Simulation summary

formula	case	functional	remark	result
hydroxylated anatase TiO2(001), with 4.7 terminal OH per nm²	surface Ti atom (bonded to 6 O; 1.5 Å below the adsorbate-free surface's top heavy atom) beside intact adsorbed Si(nPr)Cl3, coverage 0.78 per nm²	r2SCAN+rVV10	the real surface's full reconstruction is left out	minimum bond distance r$_{min}$(Ti–O) 1.81 Å; maximum Ti–O bond length 2.15 Å
hydroxylated m-ZrO$_{2}$(001) at a bridging OH coverage of 7.5 nm⁻²	Ti atom (in C9H21O3Ti; bonded to 3 O, and to 3 O of the surface) of the adsorbed product of the step O-H* + Ti(OiPr)4 → O-Ti(OiPr)3* + iPrOH, adsorption density 0.93 nm⁻²	r2SCAN+rVV10	the product may have lower forms	minimum bond distance r$_{min}$(Ti–O) 1.82 Å; maximum Ti–O bond length 1.94 Å; length of the shortest bond from titanium to surface oxygen 1.98 Å; longest adsorbate–surface Ti–O bond 2.17 Å; height along the surface normal, measured from the adsorbate-free slab's topmost heavy atom 0.9 Å